Zn on Al's site next to Zr on Al's site in wurtzite AlN [P63mc] (charge -1, spin 1/2, about Cs symmetry, nucleus: Zn with 4 N at 1.99 to 2.06 Å, part of the defect, 2.87 Å from the atom with the most spin) was studied in PBEsol on HSE06 geometries (remark: the sign means little, as η is near 1), where its quadrupole coupling eQVzz/h of ⁶⁷Zn equals -14.2 MHz.